DFT results

When In2Al3As5 (Imm2, No. 44) is calculated with r2SCANh (remark: without LO-TO splitting), the maximum zone-center phonon frequency (no LO-TO splitting) is 361 cm^-1.
When ThCoSb (F-43m, No. 216) (temperature: 900, bands: hse06, carriers: holes, doping: 19) is calculated with AMSET without the carriers' screening of phonons (r2SCAN's bands fitted to HSE06's, with spin-orbit coupling), the AMSET-calculated hole mobility μ_h at 900 K is 10 cm²/Vs, the second-best-axis μ_p at 900 K computed with AMSET is 10 cm²/Vs, the polar optical phonon (POP) fraction of intrinsic hole scattering at 900 K is 94 %, the Fröhlich scattering rate for holes in the pristine material at 900 K is 145.1 per ps, the AMSET-calculated mobility at 900 K for a hole concentration of 10¹⁹ cm⁻³ is 10 cm²/Vs and the p-type conductivity at p = 10¹⁹ cm⁻³ and 900 K (AMSET) is 16 S/cm.